Crystal & System & Functional & Remark & ε$_∞$ (mean) \\
\hline
La/Ta co-substituted HfO$_2$ (monoclinic, P21/c) with cation fractions of 3.12% and 3.12%, respectively & relaxed lattice parameters and positions (zero stress), one Hf$_{30}$LaTaO$_{64}$ SQS, no configurational averaging & LDA & not checked against measurements & 5.03 \\
tetragonal P42/nmc phase of ZrO$_2$ with Sn on 6.25% of the cation sublattice and charge-uncompensated vacancies on 3.12% of the O sublattice & relaxed lattice parameters and positions (zero stress), one Zr$_{30}$Sn$_2$O$_{62}$ SQS, no configurational averaging & r2SCAN+rVV10 & not checked against measurements & 5.26 \\
polar orthorhombic (Pca21) HfO2 with Al on 12.5% of the cation sites, Ge on 6.25% of the cation sites and compensating vacancies on 3.12% of the O sites & stress-free, one quasi-random Hf26Al4Ge2O62 cell & LDA & not checked against measurements; the polar phase is strongly distorted & 4.90 \\
P42/nmc ZrO$_2$ containing 3.12% uncompensated V_O per O site & Zr$_{32}$O$_{62}$ cell, energetically most favorable orientation of this phase when held to the polar phase's (001) plane at -2% equibiaxial strain & r2SCAN & not checked against measurements & 5.57 \\
tetragonal (P42/nmc) phase of Hf$_{0.5}$Zr$_{0.5}$O$_2$ doped with Ga on 12.5% of cation sites, with 3.12% of the O sites vacant for charge compensation & relaxed lattice parameters and positions (zero stress), one Hf$_{14}$Zr$_{14}$Ga$_4$O$_{62}$ SQS, no configurational averaging & r2SCAN+rVV10 & not checked against measurements; the tetragonal cell is distorted, and is tetragonal only on average & 4.79 \\
tetragonal (P42/nmc) phase of ZrO$_2$ doped with Y on 6.25% of cation sites, with 1.56% of the O sites vacant for charge compensation & epitaxial constraint: polar phase (001), biaxial strain 0%, orientation of lowest energy for this phase, 1 SQS, Zr$_{30}$Y$_2$O$_{63}$ & r2SCAN & not checked against measurements & 4.97 \\
tetragonal (P42/nmc) Hf0.5Zr0.5O2 with Al on 6.25% of the cation sites, compensating vacancies on 1.56% of the O sites and uncompensated vacancies on 1.56% of the O sites & stress-free, one quasi-random Hf15Zr15Al2O62 cell & HSE06 & not checked against measurements; the tetragonal cell is distorted, and is tetragonal only on average; the cell is held, and may deform if free & 4.63 \\
Pca2₁ HfO$_2$ with 6.25% Lu on cation sites, compensated by vacancies on 1.56% of O sites & relaxed lattice parameters and positions (zero stress), one Hf$_{30}$Lu$_2$O$_{63}$ SQS, no configurational averaging & r2SCAN & not checked against measurements & 4.65 \\
tantalum- and nitrogen-doped tetragonal HfO$_2$ (space group P42/nmc) with Ta on 12.5% of the cation sites and N on 6.25% of the anion sites & relaxed lattice parameters and positions (zero stress), one Hf$_{28}$Ta$_4$O$_{60}$N$_4$ SQS, no configurational averaging & r2SCAN+rVV10 & not checked against measurements; the tetragonal cell is distorted, and is tetragonal only on average & 5.01 \\
t-phase Hf$_{0.5}$Zr$_{0.5}$O$_2$ (space group P42/nmc) with 12.5 cation% Sn & relaxed lattice parameters and positions (zero stress), one Hf$_{14}$Zr$_{14}$Sn$_4$O$_{64}$ SQS, no configurational averaging & r2SCAN & not checked against measurements; the tetragonal cell is distorted, and is tetragonal only on average & 4.80 \\
Ge-doped tetragonal ZrO$_2$ (P42/nmc, 12.5% cation substitution) with dopants sequentially filling adjacent cation planes perpendicular to the a axis of the polar phase & Zr$_{28}$Ge$_4$O$_{64}$ supercell, cell shape and volume relaxed to zero stress & r2SCAN & not checked against measurements; the tetragonal cell is distorted, and is tetragonal only on average & 4.97 \\
tetragonal (P42/nmc) Hf0.5Zr0.5O2 with Al on 12.5% of the cation sites, Ti on 6.25% of the cation sites and compensating vacancies on 3.12% of the O sites & stress-free, one quasi-random Hf13Zr13Al4Ti2O62 cell & r2SCAN+rVV10 & not checked against measurements; the tetragonal cell is distorted, and is tetragonal only on average & 4.70 \\